Simulation summary

BaLaInS4 (P2_1/m) by r²SCAN+rVV10 shifted to the HSE06 gap → static refractive index n(0) 2.33, ε_∞ 5.44, refractive index at 589 nm 2.45, long-wavelength Δn 0.084, birefringence Δn at 589 nm 0.080, threshold energy for direct absorption of 1 per micrometer 3.52 eV
Rh2ZrSn (I4/mmm) by r²SCAN → L* 78, color coordinate a* -3, b* 0.00, C*_ab 3
NbCuAuZn (P4mm) by r²SCAN → wavelength of the dip in R(λ) 440 nm, R_min at the reflectivity dip 46 %
Ta2Ru3In (P4/mmm) by r²SCAN → ρ × λ (worst axis) 143 ×10⁻¹⁶ Ω m², current spin polarization 15 %
In2ZrS3 (P21/m) by r²SCAN+rVV10 → ΔE_hull 32 meV per atom, cohesive energy of the solid 4.53 eV atom⁻¹, ρ 4.71 g cm⁻³
Hf2Pt3Zn2 (C2/m) by r²SCAN → Fermi-level density of states 0.31 per eV per atom
CsSmMo2O8 (P-3m1) by r²SCAN → splitting of the top two valence bands 0.00 eV
Na3PuTi2Te6 (C2/m) by r²SCAN+rVV10 → Pu atomic magnetic moment μ(Pu) 5.00 μB, Ti atomic magnetic moment μ(Ti) 0.93 μB